Calculated properties

We ran r2SCAN + spin-orbit coupling on ScPSe4 (P-1) and found that its valence spin splitting is 0.00 meV, its valence spin splitting coefficient α is 0.00 eV Å, its conduction spin splitting is 0.00 meV and its conduction spin splitting coefficient α is 0.00 eV Å.

We ran r2SCAN meta-GGA on PdPtAgIn (F-43m) and found that its unscreened plasma energy of free electrons is 7.23 eV, its plasmonic quality −ε1/ε2 at 633 nm is 0.65, its sunlight absorbed by an opaque piece is 30 %, its daylight through a 10 nm film is 38 % and its mean interband ε2 from 800 to 2500 nm is 15.

We ran r2SCAN meta-GGA on Rb2PbBe2F8 (R-3m) and found that its calculated least direct gap with spin-orbit coupling is 5.52 eV.

When RaP3 (C2/m) is calculated with HSE06 hybrid DFT, the calculated band gap is 1.3 eV.

We ran r2SCAN+rVV10 on C12H14Cl2N2Sn (P21/c) and found that its volume is 11 Å³ per atom.

When cesium tellurite (Cs2TeO3) (P321) is calculated with r2SCAN+rVV10, the mean electron effective mass is 1.60 electron masses.

We ran r2SCAN+U on FeVO4 (Cmcm) and found that its electron mass (along a) is 2.0 m_e, its electron mass (along b) is 3.4 m_e and its electron mass (along c) is 5.2 m_e.

When Tl2Ni(CN)4 (P21/c) is calculated with r2SCAN meta-GGA, the mean electron effective mass is 0.87 electron masses.

We ran r2SCAN meta-GGA on Ca4Pd2Au5 (P2/m) and found that its mean Bader basin volume (Ca) is 13.4 Å³, its mean Bader basin volume (Pd) is 24.4 Å³ and its mean Bader basin volume (Au) is 28.2 Å³.

When AgAsO2 (C2) is calculated with r2SCAN meta-GGA, the elastic constant (C46) is -9.2 GPa.

We ran HSE06 hybrid DFT on CaMnFeAs2 (I-4m2) and found that its calculated band gap is 0.3 eV.

When strontium pyroniobate (Sr2Nb2O7) (C2/m) is calculated with r2SCAN meta-GGA, the electron mass (along a) is 0.98 m_e and the electron mass (normal to the ab plane) is 32 m_e.

We ran r2SCAN+rVV10 on Tl2CeYS4 (P2/m) and found that its electron density of states mass is 4.9 m_e, its effective density of conduction states at 300 K is 2.8e+20 per cm³, its distance to the next conduction band of its spin is 0.00 eV, its distance to the conduction bottom of the other spin is 0.07 eV, its hole mass is 44 m_e and its hole density of states mass is 12 m_e.

When CaAs2S4 (P1) is calculated with r2SCAN+rVV10, the energy above hull is 77 meV/atom, the cohesive energy is 3.70 eV/atom and the density is 3.21 g/cm³.

When HfTaMnFe (F-43m) is calculated with r2SCAN meta-GGA, the interband ε2 (3 eV) is 29 and the interband ε2 (5 eV) is 12.

We ran r2SCAN+U on Mn2ZrF8 (C2/m) and found that its mean Bader basin volume (Mn) is 10.3 Å³, its mean Bader basin volume (Zr) is 9.8 Å³ and its mean Bader basin volume (F) is 14.4 Å³.